Simulation summary

- a-InGaZnO<sub>4</sub> with 6.9 surface OH sites per nm², band of the O-H stretch of OH bonded to two Zn (one mode per cell) at the reacting site before the step O-H* + Si(OEt)4 → O-Si(OEt)3* + EtOH, cell covering 1.2 square nanometres: PBEsol (remark: not checked against measurements; one small patch, and a learned potential made the glass; rough, from few k-points) infrared band strength per cell, summed over the two in-plane axes 2.1 km/mol
- adsorbate-free Mo(110), band of the up-and-down vibration of H bonded to three Mo (mixed with the in-plane vibration of H bonded to three Mo; the higher in wavenumber of 2 such; one mode per cell) at the reacting site after the step SiH3* → SiH2* + H* (earlier: SiH4 dissociates at its bond to H), cell covering 1.1 square nanometres: PBEsol (remark: not checked against measurements; the product may have lower forms) IR intensity per cell from the dynamic dipole normal to the surface 0.2 km/mol
- Ru(0001), with a quarter layer of O in hcp hollows (2×2), band of the skeletal bend at W bonded to five F and O (mixed with the Ru-F stretch of F bonded to Ru and W; one mode per cell) at the reacting site after the step WF6 → WF5* + F*, 1.0 nm² cell: rev-vdW-DF2 (remark: not checked against measurements; the product may have lower forms) IR intensity per cell from the dynamic dipole normal to the surface 0.0 km/mol
- α-cristobalite SiO2(101) with 4.9 single silanols per nm², band of the O-H stretch of hydrogen-bonded OH bonded to Si (the lower in wavenumber of 2 such; 2 modes per cell) at the reacting site after the step Ge-O-H* + HfCl4 → Ge-O-HfCl3* + HCl (earlier: GeCl4 binds at O-H and loses Cl as HCl, then H2O replaces the grafted group's Cl with OH, releasing HCl (three times)), 1.6 nm² cell: PBEsol (remark: not checked against measurements; the product may have lower forms) IR intensity per cell from the dynamic dipole normal to the surface 300 km/mol